When Ca4MgIr (C2/c) is calculated with DFT (r2SCAN), the mean net atomic charge of Ca from Bader analysis is 1.13 e, the mean net atomic charge of Mg from Bader analysis is -2.05 e and the mean net atomic charge of Ir from Bader analysis is -2.49 e.

We ran DFT (r2SCAN) on Mn2FeRh9 (P4/mmm) and found that its mean net atomic charge of Mn from Bader analysis is 0.92 e, its mean net atomic charge of Fe from Bader analysis is 0.79 e and its mean net atomic charge of Rh from Bader analysis is -0.29 e.

When Nb2Te4O13 (P-1) is calculated with DFT (r2SCAN), the mean net atomic charge of Nb from Bader analysis is 2.92 e, the mean net atomic charge of Te from Bader analysis is 2.46 e and the mean net atomic charge of O from Bader analysis is -1.21 e.

We ran DFT (r2SCAN) on HfFe3Ge2 (P63/mmc) and found that its mean net atomic charge of Hf from Bader analysis is 1.59 e, its mean net atomic charge of Fe from Bader analysis is 0.04 e and its mean net atomic charge of Ge from Bader analysis is -0.86 e.

When tetragonal spinel LiZnNbO4 is calculated with DFT (r2SCAN), the mean net atomic charge of Li from Bader analysis is 0.90 e, the mean net atomic charge of Zn from Bader analysis is 1.37 e, the mean net atomic charge of Nb from Bader analysis is 2.84 e and the mean net atomic charge of O from Bader analysis is -1.28 e.

When Mg3MnS4 (P-43m) is calculated with DFT (r2SCAN), the mean net atomic charge of Mg from Bader analysis is 1.68 e, the mean net atomic charge of Mn from Bader analysis is 1.23 e and the mean net atomic charge of S from Bader analysis is -1.57 e.

We ran r2SCAN+rVV10 on V4S9Br4 (P4/nmm) and found that its mean net atomic charge of V from Bader analysis is 1.51 e, its mean net atomic charge of S from Bader analysis is -0.43 e and its mean net atomic charge of Br from Bader analysis is -0.54 e.

When Cu2HgSiTe3S (Cm) is calculated with r2SCAN+rVV10, the mean net atomic charge of Cu from Bader analysis is 0.31 e, the mean net atomic charge of Hg from Bader analysis is 0.23 e, the mean net atomic charge of Si from Bader analysis is 1.27 e, the mean net atomic charge of Te from Bader analysis is -0.35 e and the mean net atomic charge of S from Bader analysis is -1.09 e.